Calculated properties

Calculations on tantalum incorporated on the calcium sublattice (TaCa) (site 3 of 3) in ordered Sr0.25Ca0.75Cu (P3m1) (1 in 12) with DFT (r2SCAN) (remark: doubtful) yield an energy of substitution of 2.91 eV.